Calculated properties

Within r2SCAN on HSE06 geometries, B on C's site next to a vacancy of C in 4H-SiC [P63mc] (4H polytype, charge 0, spin 1/2, on the quasi-cubic site of C and the quasi-cubic site of C, about C1 symmetry, nucleus: C with 4 Si at 1.87 to 1.88 Å, 4.87 Å from the atom with the most spin) (remark: in a test radical the isotropic part was over 25% off the all-electron value) is found to have an isotropic ¹³C hyperfine coupling constant of 24.9 MHz and an axial component b of the carbon-13 hyperfine tensor (A∥ = a + 2b) of 3.57 MHz.
Within DD-PBE0 on HSE06 geometries, a defect pair of substitutional O and a C vacancy in diamond (carbon) (charge -2, spin 1, about Cs symmetry, nucleus: C with 4 C at 1.54 to 1.55 Å, 2.43 Å from the atom with the most spin, mean of 2 alike) is found to have an isotropic ¹³C hyperfine coupling constant of 15.6 MHz, an axial component b of the carbon-13 hyperfine tensor (A∥ = a + 2b) of 1.93 MHz and a Voronoi spin population of the atom of 0.030 electrons.